amorphous 47.1Al2O3·18.2B2O3·26.4GeO2·8.3TiO2 was studied in r2SCAN+rVV10 (remark: a learned potential made the glass), where its harmonic heat capacity (500 K) equals 0.917 J/(g K) and its harmonic heat capacity (600 K) equals 0.970 J/(g K). amorphous 56.5Al2O3·15.7P2O5·13B2O3·14.8SiO2 was studied in r2SCAN+rVV10 (remark: a learned potential made the glass), where its harmonic heat capacity (500 K) equals 1.02 J/(g K) and its harmonic heat capacity (600 K) equals 1.08 J/(g K). amorphous 76.5SiO2·18.5P2O5·4.9Y2O3 was studied in r2SCAN+rVV10 (remark: a learned potential made the glass), where its harmonic heat capacity (100 K) equals 0.259 J/(g K), its harmonic heat capacity (150 K) equals 0.398 J/(g K), its harmonic heat capacity (200 K) equals 0.514 J/(g K), its harmonic heat capacity (250 K) equals 0.610 J/(g K), its harmonic heat capacity (300 K) equals 0.691 J/(g K) and its harmonic heat capacity (400 K) equals 0.815 J/(g K). Within r2SCAN+rVV10, amorphous 88.3SiO2·11.7Al2O3 (remark: a learned potential made the glass) is found to have a harmonic heat capacity (500 K) of 0.978 J/(g K) and a harmonic heat capacity (600 K) of 1.04 J/(g K). Within r2SCAN+rVV10, amorphous Sn5Ge26Se69 (remark: a learned potential made the glass) is found to have a harmonic heat capacity (500 K) of 0.308 J/(g K) and a harmonic heat capacity (600 K) of 0.310 J/(g K). amorphous Si52La35Al13 oxide was studied in r2SCAN+rVV10 (remark: a learned potential made the glass), where its harmonic heat capacity (100 K) equals 0.204 J/(g K), its harmonic heat capacity (150 K) equals 0.301 J/(g K), its harmonic heat capacity (200 K) equals 0.378 J/(g K), its harmonic heat capacity (250 K) equals 0.439 J/(g K), its harmonic heat capacity (300 K) equals 0.489 J/(g K) and its harmonic heat capacity (400 K) equals 0.560 J/(g K). Within r2SCAN+rVV10, amorphous 46.2SrO·18.3Ta2O5·35.5ZrO2 (remark: a learned potential made the glass) is found to have a harmonic heat capacity (100 K) of 0.170 J/(g K), a harmonic heat capacity (150 K) of 0.243 J/(g K), a harmonic heat capacity (200 K) of 0.298 J/(g K), a harmonic heat capacity (250 K) of 0.338 J/(g K), a harmonic heat capacity (300 K) of 0.368 J/(g K) and a harmonic heat capacity (400 K) of 0.405 J/(g K). amorphous Ge47S53 was studied in r2SCAN+rVV10 (remark: a learned potential made the glass), where its harmonic heat capacity (500 K) equals 0.471 J/(g K) and its harmonic heat capacity (600 K) equals 0.476 J/(g K).